Calculated properties

[HISS] HfZrNbN3 (space group P63mc): density of states within about 0.4 eV of the Fermi energy = 0.131 states/eV per atom
[LDA] trigonal HfTa₂C₃ (space group P3̄m1, #164) (remark: doubtful): density of states within about 0.4 eV of the Fermi energy = 0.256 states/eV per atom
[LDA] monoclinic Sn₄PbGeSi₂ (space group Cm, #8): density of states within about 0.4 eV of the Fermi energy = 0.114 states/eV per atom, maximum phonon frequency at Γ (simulation cell) = 376.8 cm^-1, mixing energy relative to Sn₂GeSi and Sn₂PbSi in the C2/m structure = 5.345 meV per atom
[r²SCAN+rVV10] triclinic Mo₂O₂I₇Br (space group P1, #1) (remark: doubtful: this method may have relaxed the cell to another structure than the given one): density of states within about 0.4 eV of the Fermi energy = 0.452 states/eV per atom, VRH shear modulus G = 7.90 GPa, Hill Young's modulus E_H = 20.92 GPa
[LDA] Sr4IrRu (space group P4/mmm): density of states within about 0.4 eV of the Fermi energy = 0.838 states/eV per atom
[WC] La4SeO3 (space group Pm-3m): density of states within about 0.4 eV of the Fermi energy = 0.515 states/eV per atom, mixing energy relative to LaSe and LaO in the Fm3̄m structure = 374.7 meV per atom
[GGA-PBEsol] paramontroseite VO₂ (space group Pnma, #62), -2% (001) biaxial strain: density of states within about 0.4 eV of the Fermi energy = 0.482 states/eV per atom, spin polarisation in the vicinity of the Fermi level = 80.56 %, largest on-site spin moment = 0.826 Bohr magnetons, elastic strain energy = 5.658 meV per atom, mean biaxial stress (tension positive) = -4.550 GPa
[AM05+SOC] AlCoRhNi (space group Pmmm): density of states within about 0.4 eV of the Fermi energy = 1.311 states/eV per atom, largest on-site spin moment = 1.376 Bohr magnetons, maximum absolute local orbital moment = 0.089 Bohr magnetons